{"compound": "Pt2NbGe", "space_group": "Pmma", "method": "r2SCAN", "unscreened plasma energy of free electrons [eV]": 4.41, "least unscreened plasma energy over polarisations [eV]": 3.47, "lowest plasmon [eV]": 12.80, "plasmonic quality −ε1/ε2 at 633 nm": 0.08, "sunlight absorbed by an opaque piece [%]": 40, "daylight through a 10 nm film [%]": 21}
{"compound": "ordered Hf₀.₃Zr₀.₇", "space_group": "Immm", "method": "r2SCAN", "unscreened plasma energy of free electrons [eV]": 3.63, "least unscreened plasma energy over polarisations [eV]": 3.35, "lowest plasmon [eV]": 16.65, "plasmonic quality −ε1/ε2 at 633 nm": 0.07, "sunlight absorbed by an opaque piece [%]": 39, "daylight through a 10 nm film [%]": 21}
{"compound": "ordered Hf₀.₅Ti₀.₅V₂", "space_group": "F-43m", "method": "r2SCAN", "unscreened plasma energy of free electrons [eV]": 2.05, "least unscreened plasma energy over polarisations [eV]": 1.55, "lowest plasmon [eV]": 9.37, "plasmonic quality −ε1/ε2 at 633 nm": 0.02, "sunlight absorbed by an opaque piece [%]": 39, "daylight through a 10 nm film [%]": 16}
{"compound": "Y3MgCu8", "space_group": "R3m", "method": "r2SCAN", "unscreened plasma energy of free electrons [eV]": 3.75, "least unscreened plasma energy over polarisations [eV]": 3.38, "lowest plasmon [eV]": 12.43, "plasmonic quality −ε1/ε2 at 633 nm": 0.52, "sunlight absorbed by an opaque piece [%]": 35, "daylight through a 10 nm film [%]": 33}
{"compound": "ordered Cs₀.₅Na₀.₅N₂", "space_group": "I4₁/amd", "method": "r2SCAN", "unscreened plasma energy of free electrons [eV]": 1.93, "least unscreened plasma energy over polarisations [eV]": 1.02, "lowest plasmon [eV]": 2.28, "width of clear window above plasmon [eV]": 5.13, "plasmonic quality −ε1/ε2 at 633 nm": 3.2, "sunlight absorbed by an opaque piece [%]": 46}
{"compound": "CaZnGa", "space_group": "P63/mmc", "method": "r2SCAN", "unscreened plasma energy of free electrons [eV]": 4.62, "least unscreened plasma energy over polarisations [eV]": 3.76, "lowest plasmon [eV]": 12.36, "plasmonic quality −ε1/ε2 at 633 nm": 0.41, "sunlight absorbed by an opaque piece [%]": 36, "daylight through a 10 nm film [%]": 28}
{"compound": "Cu1 Si1 Yb1", "space_group": "P6₃/mmc", "method": "r2SCAN", "unscreened plasma energy of free electrons [eV]": 3.42, "least unscreened plasma energy over polarisations [eV]": 1.04, "lowest plasmon [eV]": 3.14, "width of clear window above plasmon [eV]": 0.00, "plasmonic quality −ε1/ε2 at 633 nm": 1.1, "sunlight absorbed by an opaque piece [%]": 35}
{"compound": "Ni2Pt3Ag", "space_group": "P-3m1", "method": "r2SCAN", "unscreened plasma energy of free electrons [eV]": 6.79, "least unscreened plasma energy over polarisations [eV]": 4.98, "lowest plasmon [eV]": 23.51, "plasmonic quality −ε1/ε2 at 633 nm": 0.71, "sunlight absorbed by an opaque piece [%]": 28, "daylight through a 10 nm film [%]": 23}
{"compound": "Ag5 Ca1 In1", "space_group": "I-4m2", "method": "r2SCAN", "unscreened plasma energy of free electrons [eV]": 5.25, "least unscreened plasma energy over polarisations [eV]": 5.06, "lowest plasmon [eV]": 7.85, "plasmonic quality −ε1/ε2 at 633 nm": 1.9, "sunlight absorbed by an opaque piece [%]": 23, "daylight through a 10 nm film [%]": 40}
{"compound": "Ti2V2Pd", "space_group": "I4/mmm", "method": "r2SCAN", "unscreened plasma energy of free electrons [eV]": 4.10, "least unscreened plasma energy over polarisations [eV]": 2.57, "lowest plasmon [eV]": 10.95, "plasmonic quality −ε1/ε2 at 633 nm": 0.25, "sunlight absorbed by an opaque piece [%]": 36, "daylight through a 10 nm film [%]": 21}
{"compound": "La2RhPt7Ge", "space_group": "Amm2", "method": "r2SCAN", "unscreened plasma energy of free electrons [eV]": 3.47, "least unscreened plasma energy over polarisations [eV]": 2.52, "plasmonic quality −ε1/ε2 at 633 nm": 0.29, "sunlight absorbed by an opaque piece [%]": 38, "daylight through a 10 nm film [%]": 22, "width of hyperbolic range [eV]": 0.00}
{"compound": "Al1 Ni4 Si1", "space_group": "C2/m", "method": "r2SCAN", "unscreened plasma energy of free electrons [eV]": 5.80, "least unscreened plasma energy over polarisations [eV]": 5.49, "lowest plasmon [eV]": 18.94, "plasmonic quality −ε1/ε2 at 633 nm": 0.47, "sunlight absorbed by an opaque piece [%]": 38, "daylight through a 10 nm film [%]": 40}
{"compound": "Ga4 Ni1 Pt1", "space_group": "P4/mmm", "method": "r2SCAN", "unscreened plasma energy of free electrons [eV]": 7.60, "least unscreened plasma energy over polarisations [eV]": 7.26, "lowest plasmon [eV]": 15.06, "plasmonic quality −ε1/ε2 at 633 nm": 1.3, "sunlight absorbed by an opaque piece [%]": 26, "daylight through a 10 nm film [%]": 42}
{"compound": "Ir1 Ni2 Pt1 Rh4", "space_group": "P4/mmm", "method": "r2SCAN", "unscreened plasma energy of free electrons [eV]": 5.47, "least unscreened plasma energy over polarisations [eV]": 4.34, "plasmonic quality −ε1/ε2 at 633 nm": 0.76, "sunlight absorbed by an opaque piece [%]": 22, "daylight through a 10 nm film [%]": 11, "width of hyperbolic range [eV]": 0.00}
{"compound": "Rh4 Sb4 Sr3", "space_group": "I-43m", "method": "r2SCAN", "unscreened plasma energy of free electrons [eV]": 2.01, "lowest plasmon [eV]": 12.91, "sunlight absorbed by an opaque piece [%]": 50, "daylight through a 10 nm film [%]": 33, "mean interband ε2 from 800 to 2500 nm": 30}
{"compound": "Mg1 Ni1 Sn1", "space_group": "Pnma", "method": "r2SCAN", "unscreened plasma energy of free electrons [eV]": 4.55, "least unscreened plasma energy over polarisations [eV]": 4.38, "lowest plasmon [eV]": 14.14, "plasmonic quality −ε1/ε2 at 633 nm": 0.23, "sunlight absorbed by an opaque piece [%]": 41, "daylight through a 10 nm film [%]": 40}
{"compound": "Ga2 La2 Sn1", "space_group": "P4/mbm", "method": "r2SCAN", "unscreened plasma energy of free electrons [eV]": 2.38, "least unscreened plasma energy over polarisations [eV]": 1.88, "lowest plasmon [eV]": 12.71, "plasmonic quality −ε1/ε2 at 633 nm": 0.09, "sunlight absorbed by an opaque piece [%]": 41, "daylight through a 10 nm film [%]": 20}
{"compound": "Cs2AgPbF6", "space_group": "Fm-3m", "method": "r2SCAN", "unscreened plasma energy of free electrons [eV]": 2.27, "lowest plasmon [eV]": 1.81, "interband onset [eV]": 0.71, "width of clear window above plasmon [eV]": 2.79, "sunlight absorbed by an opaque piece [%]": 63, "daylight through a 10 nm film [%]": 99}
{"compound": "Ga8 Ni4 Sc1", "space_group": "I4/mmm", "method": "r2SCAN", "unscreened plasma energy of free electrons [eV]": 4.57, "least unscreened plasma energy over polarisations [eV]": 4.18, "lowest plasmon [eV]": 15.36, "sunlight absorbed by an opaque piece [%]": 41, "daylight through a 10 nm film [%]": 21, "width of hyperbolic range [eV]": 0.00}
{"compound": "Ru5 Sc1 Zr4", "space_group": "P4/mmm", "method": "r2SCAN", "unscreened plasma energy of free electrons [eV]": 4.65, "least unscreened plasma energy over polarisations [eV]": 4.23, "lowest plasmon [eV]": 11.63, "sunlight absorbed by an opaque piece [%]": 45, "daylight through a 10 nm film [%]": 24, "width of hyperbolic range [eV]": 0.00}
{"compound": "As3 Rh4 Sr1", "space_group": "P4/mmm", "method": "r2SCAN", "unscreened plasma energy of free electrons [eV]": 3.63, "least unscreened plasma energy over polarisations [eV]": 3.06, "lowest plasmon [eV]": 17.14, "plasmonic quality −ε1/ε2 at 633 nm": 0.07, "sunlight absorbed by an opaque piece [%]": 46, "daylight through a 10 nm film [%]": 27}
{"compound": "ScHf3Mo8", "space_group": "R3m", "method": "r2SCAN", "unscreened plasma energy of free electrons [eV]": 4.92, "least unscreened plasma energy over polarisations [eV]": 4.73, "lowest plasmon [eV]": 12.76, "plasmonic quality −ε1/ε2 at 633 nm": 0.01, "sunlight absorbed by an opaque piece [%]": 35, "daylight through a 10 nm film [%]": 10}
{"compound": "Pt1 Sr2 Zn2", "space_group": "C2/m", "method": "r2SCAN", "unscreened plasma energy of free electrons [eV]": 3.29, "least unscreened plasma energy over polarisations [eV]": 2.77, "lowest plasmon [eV]": 10.96, "plasmonic quality −ε1/ε2 at 633 nm": 0.30, "sunlight absorbed by an opaque piece [%]": 40, "daylight through a 10 nm film [%]": 37}
{"compound": "La2PdZn4Ga3", "space_group": "P-4m2", "method": "r2SCAN", "unscreened plasma energy of free electrons [eV]": 4.24, "least unscreened plasma energy over polarisations [eV]": 4.11, "lowest plasmon [eV]": 12.89, "plasmonic quality −ε1/ε2 at 633 nm": 0.21, "sunlight absorbed by an opaque piece [%]": 39, "daylight through a 10 nm film [%]": 23}